First-principles data

Mg-Pd-Pt-Ga compound Mg<sub>3</sub>Pd<sub>2</sub>PtGa<sub>3</sub> [P-62m, #189] by r²SCAN => formation energy -0.62 eV per atom
CdHgS2 [P3m1] by PET-OMAD-S (machine-learned potential) => formation energy -0.41 eV per atom
potassium rubidium erbium iodide K<sub>2</sub>RbErI<sub>6</sub> [R3, #146] by SevenNet-l3i5 (machine-learned potential) => formation energy -1.58 eV per atom
gallium selenide Ga<sub>2</sub>Se<sub>5</sub> [I4/m, #87] by r²SCAN => formation energy -0.46 eV per atom
Rb<sub>4</sub>H<sub>2</sub>O<sub>2</sub>BrCl [Pm, #6] by LDA => formation energy -1.75 eV per atom
tantalum niobium silicide TaNb<sub>2</sub>Si<sub>2</sub> [P4/mbm, #127] by SOGGA11 => formation energy -0.57 eV per atom
AgTlSnClF5 [P1] by GGA-PBEsol => formation energy -1.83 eV per atom
CaZn2Al [R-3m] by PET-OMAD-S (machine-learned potential) => formation energy -0.20 eV per atom